DFT results

compound	symmetry	case	method	remark	result
Ba2YScO5	No. 36	-	r²SCAN shifted to the HSE06 gap	-	refractive index at long wavelengths 1.94; electronic permittivity 3.76; refractive index at 589 nm 1.98; birefringence at long wavelengths 0.028; birefringence at 589 nm 0.030; Abbe number 37
Ag2HfF6	P-62m	-	GW (G₀W₀@r²SCAN)	-	calculated least direct gap 5.77 eV; quasiparticle weight at valence top 0.80; quasiparticle weight at conduction bottom 0.85; calculated band gap with spin-orbit coupling 5.54 eV; calculated least direct gap with spin-orbit coupling 5.57 eV
Ta4Rh5Sb5	No. 82	antimony-121 Mössbauer spectra	DFT (r2SCAN)	-	mean isomer shift against InSb 2.24 mm/s
Pd6Ag2Ge	No. 189	-	DFT (r2SCAN)	-	resistivity times mean free path along worst axis 17.7 ×10⁻¹⁶ Ω m²
Pr2NF3	No. 12	-	hybrid DFT (HSE06)	4f levels left out	calculated band gap 3.96 eV
Rb2GdTbS4	No. 164	-	r²SCAN+rVV10	-	net moment without the 4f moments of Tb 0.00 μB per formula unit
CoCrO4H2	No. 164	-	r²SCAN+U	-	electron effective mass 3.30 electron masses
Zn3Al2	No. 70	-	DFT (r2SCAN)	-	plasma frequency 8.81 eV; rms Fermi velocity 13.4 ×10⁵ m/s; resistivity times mean free path 9.29 ×10⁻¹⁶ Ω m²; lowest plasma frequency 6.35 eV; highest plasma frequency 9.97 eV; resistivity times mean free path along best axis 7.45 ×10⁻¹⁶ Ω m²
CdSb2	Pna21	-	r²SCAN+rVV10	-	shear modulus 16.4 GPa; Young's modulus 43.2 GPa; Poisson ratio 0.32; density 5.58 g/cm³; hydrostatic bulk modulus 39.9 GPa; universal anisotropy index 0.31
ScCoCuIn	No. 216	-	DFT (r2SCAN)	-	plasma frequency 3.66 eV; rms Fermi velocity 4.46 ×10⁵ m/s; resistivity times mean free path 17.6 ×10⁻¹⁶ Ω m²
TlCo2SbCl8	C2/m	-	hybrid DFT (HSE06)	-	sizes of the largest moments within atomic spheres (Co) 2.58 μB
RbLiHgBr4	No. 11	-	r²SCAN+rVV10	-	formation energy -1.28 eV per atom
Ca2MnPaO6	P21/c	-	r²SCAN+U	-	formation energy -3.25 eV per atom
PuRh2Au	No. 123	-	DFT (r2SCAN)	-	states at the Fermi level per eV per atom of its element (Pu 6d) 0.32; states at the Fermi level per eV per atom of its element (Pu 5f) 0.97; states at the Fermi level per eV per atom of its element (Rh 4d) 0.76; states at the Fermi level per eV per atom of its element (Au 5d) 0.18
Ba3PbF8	No. 139	-	r²SCAN shifted to the HSE06 gap + SOC	-	onset of direct absorption at 1 per μm 6.42 eV; calculated onset above band gap 0.10 eV; onset of direct absorption at 10 per μm 6.42 eV; direct absorption at 589 nm 0.00 per μm; efficiency of an ideal solar cell 0.5 μm thick by direct absorption 0.0 %
Ba4Ir3O10	No. 64	-	DFT (r2SCAN)	-	elastic constant (C11) 177 GPa; elastic constant (C12) 71.4 GPa; elastic constant (C13) 74.7 GPa; elastic constant (C22) 203 GPa; elastic constant (C23) 74.6 GPa; elastic constant (C33) 158 GPa